First-principles data

DFT-PBE run on Ge2Hf3Si6Zr [No. 5] finished: electronic DOS in a window of about ±0.4 eV centered on the Fermi energy = 0.314 states/eV per atom
DFT (LDA) run on vacancy-ordered double perovskite Cs2I6Pd finished: calculated energy separation between the highest filled and lowest empty states = 0.000 eV
DFT-PBE run on Co2IrNi [No. 156], Li_{Ni} center, 25% Li doping finished: a-axis lattice constant = 2.616 Å, length of lattice vector c = 8.197 Å, doped-site bond distance d_avg, averaged over the 12 nearest neighbours = 2.602 Å, relative change in volume per atom = 0.078 %
MACE-MPA-0 (machine-learned potential) run on CaMgO4 [No. 14] finished: average volume per atom = 11.6 Å3/atom